Rh3Pt (Pm-3m) / AM05 (remark: doubtful: it includes the strain energy of another functional's geometry) / enthalpy of mixing ΔH_mix with respect to pure Fm-3m platinum and Fm-3m rhodium -13.15 meV atom⁻¹